First-principles data

r²SCAN+rVV10 predicts that the reaction MoF6 → MoF5* + F* at a full inhibitor layer of (dimethylamino)trimethylsilane (bound by SiMe3(NMe2) + H* → SiC3H9* + C2H7N; 2.8 per nm²) on amorphous SiO2 with 4.1 OH per 100 Å² of surface (1.45 nm² supercell) (remark: not checked against measurements; from a constrained structure, not a true saddle; includes a rearrangement of the surface; one patch of a glass that a learned potential made; the slab has a lower form) has a ΔE_TS (vs. separated reactants) of 0.52 eV and an activation barrier from the adsorbed state of 0.88 eV.
DFT (PBEsol) predicts that wurtzite Al0.67Sc0.33N with Si on 6.25% of the cation sites and compensating vacancies on 2.08% of the cation sites (stress-free, one quasi-random Al28Sc16Si3N48 cell) (remark: the same calculation in HSE06 missed its lab check) has a calculated E_g (counting any defect levels) of 2.5 eV.